Computed values

[DFT-r2SCAN] N-terminated rock-salt TaN(111) / hcp Ru(0001) junction, written bottom/top, 3:4 surface unit cells matched, mismatch strain up to 0.2%, each crystal twisted by 30° from the previous one (close-packed rows) (remark: an idealized interface; a layer is distorted or partly rebuilt): net Bader charge per unit area of the lower TaN = 3.7 e/nm², σ_Bader(Ru, top) = -3.7 e/nm²